Calculated properties

Compound & Case & Theory & Remark & Mean length of the stretching bonds [Å] & Cartesian force constant between the bond's two atoms (along the bond) [eV/Å²] & Share of the named motion in the band [%] \\
\hline
α-cristobalite SiO$_2$(101) with a surface NH$_2$ density of 4.9 nm⁻² & band of the Si-N stretch of NH2 bonded to Si (mixed with the motion of the slab's own bonds; 4 modes per cell) at the reacting site after the step N-H* + HfCl4 → N-HfCl3* + HCl, 1.6 nm² supercell & r2SCAN+rVV10 & one of several forms of this termination; the product may have lower forms & 1.706 & 22.7 & 67 \\